- ordered Ga0.75Al0.25N in I-42m, -4.5% axial strain along [001] at fixed cross-section: GFN1-xTB (tight binding) frequency of the lowest Γ-point optical mode (negative values denote imaginary frequencies) 126.2 cm⁻¹
- TiZrGe in Ima2: r2SCAN crystallographic density D_x 6.443 g/cm3, average distance from each atom to its closest neighbor 2.710 Å, unit-cell edge length a 5.255 Å, lattice parameter b 6.453 Å, unit-cell edge length c 6.436 Å, ⟨d⟩ from the Zr site to its 5 NNs 2.793 Å
- ordered Ba0.5Ca0.5ZnGa in P-3m1: PET-OMat-S (machine-learned potential) (remark: without LO-TO splitting) highest optical phonon frequency at Γ 202 cm⁻¹
- Ba2CaSnTe4 in P2/m: PBEsol volume per atom 36.4 Å3/atom
- Cu2GeSSe2 in Cmc21: PET-OMat-S (machine-learned potential) volume per atom 21.0 Å3/atom
- BiAl2Se in R-3m: PBEsol+SOC density of states within about 0.2 eV of the Fermi energy 0.343 states/eV per atom
- Al2ZnCo3 in P4/mmm: PBEsol bulk elastic modulus 192 GPa
- BaSrLa2I10 in C2: AM05 formation energy per atom -1.82 eV atom⁻¹